DFT results

amorphous Al2O3 with 7.2 OH per nm², surface Al atom (bonded to 5 O, and to O of the adsorbate; 2.0 Å below the adsorbate-free surface's top heavy atom) beside intact adsorbed SiMe3(OH), coverage 0.90 per nm² | r²SCAN+rVV10 (remark: one small patch, and a learned potential made the glass; the surface is metastable, as it has a lower form) | d_min(Al–O) 1.83 Å | length of the longest aluminum–oxygen bond 2.09 Å | Al(surface)-O(adsorbate) bond distance 1.97 Å